Calculated properties

Q: What does PBEsol+DMFT give for the (001) surface of Mn3Ni2 (No. 123) (7.6-Å-thick slab)?
A: The maximum long-time d-shell magnetic moment in the paramagnetic phase is 3.562 Bohr magnetons and the maximum equal-time d-shell moment is 3.713 Bohr magnetons.

Task: estimate the PBEsol+DMFT result for the (111) surface of Ta2Co6B (No. 225) (12.7-Å-thick slab).
Answer: maximum long-time d-shell magnetic moment in the paramagnetic phase 0.298 Bohr magnetons, maximum equal-time d-shell moment 1.451 Bohr magnetons and ratio of the quasiparticle effective mass to the band mass 1.539

Q: What does PBEsol+DMFT give for a C_N center in Mn8N (No. 225) (sublattice concentration 1/4)?
A: The maximum long-time d-shell magnetic moment in the paramagnetic phase is 3.661 Bohr magnetons and the maximum equal-time d-shell moment is 3.793 Bohr magnetons.

Task: estimate the PBEsol+DMFT result for ScCo2 (Fd-3m).
Answer: maximum long-time d-shell magnetic moment in the paramagnetic phase 0.319 Bohr magnetons and maximum equal-time d-shell moment 1.482 Bohr magnetons